* Br4RaSr [R-3m], neutral Sr self-interstitial (Sr_i), supercell size: 24 atoms: DFT (PBEsol) (remark: doubtful: the moment doesn't fit the electron count, so bands are partly filled on this k-mesh) net spin magnetization integrated over the cell 1.75 μ_B, largest single-site spin moment (m_max) 0.227 μ_B
* Ni5Ta [F-43m], neutral Ni-on-Ta antisite defect (NiTa), supercell size: 24 atoms: TM (remark: doubtful) net spin magnetization integrated over the cell 3.131 μ_B, largest single-site spin moment (m_max) 0.576 μ_B
* Ba2Lu2O5 [P4/mmm], N substituting for O (6-fold site), 1 in 20: r2SCAN+rVV10 net spin magnetization integrated over the cell 1 μ_B, largest single-site spin moment (m_max) 0.494 μ_B
* stannite Cu2HgSiTe4, Cl-for-Te substitution (ClTe), 1 in every 16 substituted: DFT (PBEsol) (remark: doubtful: the moment doesn't fit the electron count, so bands are partly filled on this k-mesh) net spin magnetization integrated over the cell 0.778 μ_B, largest single-site spin moment (m_max) 0.197 μ_B
* Cs5CuO2Te [P4/mmm], Hg-for-Cu substitution (HgCu), 1 in every 4 substituted: r2SCAN meta-GGA net spin magnetization integrated over the cell 1 μ_B, largest single-site spin moment (m_max) 0.009 μ_B
* As2S2Se, Zn-for-As substitution (ZnAs) (site 2 of 2) in a sheet, 1 in every 8 substituted: r2SCAN meta-GGA net spin magnetization integrated over the cell 1 μ_B, largest single-site spin moment (m_max) 0.216 μ_B
* Ge2SSe3 [Cm], As-for-Se substitution (AsSe) (site 3 of 3), dopant: As, 8.33%: r2SCAN+D3(BJ) net spin magnetization integrated over the cell 1 μ_B, largest single-site spin moment (m_max) 0.435 μ_B
* ilmenite-type ZnTiO3 [R-3], Ir substituting for Ti, 25% Ir: HSE06 hybrid DFT net spin magnetization integrated over the cell 1 μ_B, largest single-site spin moment (m_max) 0.625 μ_B
* HgSn2Sr4 [R-3m], Bi-for-Sn substitution (BiSn), 1 in every 8 substituted: r2SCAN meta-GGA (remark: doubtful) net spin magnetization integrated over the cell 1 μ_B
* Cr3NPt [R-3m], O-for-N substitution (ON), 1 in every 7 substituted: DFT (PBEsol) (remark: doubtful: the cells may be in different spin or electronic states, so their differences needn't come from the stated change) net spin magnetization integrated over the cell 4.883 μ_B
* Rb2MoO4 [C2/m], N substituting for O (site 1 of 3), 1 in 16: DFT (PBEsol) (remark: doubtful: it relaxed to a cell whose proportions differ from the given one's by over 8%) net spin magnetization integrated over the cell 1 μ_B, largest single-site spin moment (m_max) 0.493 μ_B
* CaGeO3 perovskite [Pnma], vanadium-for-Ge substitution, 1 in every 8 substituted: r2SCAN+rVV10 net spin magnetization integrated over the cell 1 μ_B, largest single-site spin moment (m_max) 0.832 μ_B
* Al4GaN5 [Cm], neutral N-on-Al antisite defect (NAl) (site 1 of 4), supercell size: 50 atoms: r2SCAN meta-GGA net spin magnetization integrated over the cell 2 μ_B, largest single-site spin moment (m_max) 0.672 μ_B
* Np2Se5 [P42/nmc], Sb-for-Se substitution (SbSe) (4-fold site), dopant: Sb, 5%: HSE06 hybrid DFT net spin magnetization integrated over the cell 27.07 μ_B, largest single-site spin moment (m_max) 3.517 μ_B
* Ba3O9Sc4 [R-3m], Mn-for-Sc substitution (MnSc) (site 2 of 2), 1 in every 12 substituted: PBEsol+U net spin magnetization integrated over the cell 4 μ_B, largest single-site spin moment (m_max) 3.798 μ_B
* H2O5SeV [P-1], Sb-for-Se substitution (Sb_Se), 1 in every 4 substituted: TM net spin magnetization integrated over the cell 2.998 μ_B, largest single-site spin moment (m_max) 0.983 μ_B
* Ni3O6Pt [R3], neutral vacant Ni site (VNi) (site 3 of 3), supercell size: 40 atoms: r2SCAN+rVV10 net spin magnetization integrated over the cell 0.000 μ_B, largest single-site spin moment (m_max) 1.567 μ_B
* N8ReSi5 [P1], distant pair: AK13 net spin magnetization integrated over the cell 2 μ_B, largest single-site spin moment (m_max) 0.889 μ_B
* Br6K2SnSr [R3], Te-for-Br substitution (TeBr) (site 2 of 2), dopant: Te, 8.33%: mBEEF net spin magnetization integrated over the cell 1.001 μ_B, largest single-site spin moment (m_max) 0.253 μ_B
* Cd3MgSe4 [P3m1], neutral vacant Cd site (VCd) (site 2 of 3), supercell size: 32 atoms: DFT-LDA (remark: doubtful) net spin magnetization integrated over the cell 0.000 μ_B
* ferroelectric LiNbO3 [R3c], Sb-for-Li substitution (SbLi), 1 in every 8 substituted: r2SCAN meta-GGA (remark: doubtful: the moment doesn't fit the electron count, so bands are partly filled on this k-mesh) net spin magnetization integrated over the cell 0.741 μ_B, largest single-site spin moment (m_max) 0.105 μ_B
* As4Ga5Sb [I-4], neutral Ga-on-Sb antisite defect (GaSb), supercell size: 40 atoms: DSH (remark: doubtful) net spin magnetization integrated over the cell 2 μ_B
* As3Cs2 [Fmmm], Pb-for-As substitution (PbAs) (site 2 of 2), 1 in every 18 substituted: r2SCAN+rVV10 net spin magnetization integrated over the cell 1 μ_B, largest single-site spin moment (m_max) 0.131 μ_B
* tetragonal perovskite KNbO3, Co-for-Nb substitution (CoNb), dopant: Co, 25%: EV93 net spin magnetization integrated over the cell 1.998 μ_B, largest single-site spin moment (m_max) 1.113 μ_B